Crystal, Space group, Functional, Unscreened plasma energy of free electrons [eV], Least unscreened plasma energy over polarisations [eV], Lowest plasmon [eV], Sunlight absorbed by an opaque piece [%], Daylight through a 10 nm film [%], Width of hyperbolic range [eV]
monoclinic LaHfCuAs₃, #11, r2SCAN, 2.45, 1.77, 16.13, 57, 37, 0.00